DFT results

PdNiSn [#129]; HSE; minimum optical phonon frequency ω_min at the Γ point (imaginary modes negative): 58.02 1/cm
Sc3MoCo4 [#123]; SevenNet-0 (machine-learned potential); minimum optical phonon frequency ω_min at the Γ point (imaginary modes negative): 50.52 1/cm
Mo5Ni [#12]; MACE-MPA-0 (machine-learned potential); minimum optical phonon frequency ω_min at the Γ point (imaginary modes negative): -68.80 1/cm
La3Sb2Te [#164]; GGA-PBEsol; minimum optical phonon frequency ω_min at the Γ point (imaginary modes negative): 71.60 1/cm
Nb5In2Sn [#139]; SevenNet-l3i5 (machine-learned potential); minimum optical phonon frequency ω_min at the Γ point (imaginary modes negative): 78.72 1/cm
Hf2Ru3N5 [#139]; SevenNet-0 (machine-learned potential); minimum optical phonon frequency ω_min at the Γ point (imaginary modes negative): -295.5 1/cm
ZrV2N [#129]; r²SCAN; minimum optical phonon frequency ω_min at the Γ point (imaginary modes negative): 89.92 1/cm
Sr8RuRhO12 [#148]; MACE-MPA-0 (machine-learned potential); minimum optical phonon frequency ω_min at the Γ point (imaginary modes negative): 74.52 1/cm
Fe7Ni2 [#164]; EAM (force field); minimum optical phonon frequency ω_min at the Γ point (imaginary modes negative): 116.8 1/cm
As2STe2 [#10]; rev-vdW-DF2; minimum optical phonon frequency ω_min at the Γ point (imaginary modes negative): -110.5 1/cm
Ni5CuIn2 [#166]; PET-OMat-S (machine-learned potential); minimum optical phonon frequency ω_min at the Γ point (imaginary modes negative): 64.53 1/cm
CS14 [#166]; PET-OMat-S+D3(BJ) (machine-learned potential); minimum optical phonon frequency ω_min at the Γ point (imaginary modes negative): -45.46 1/cm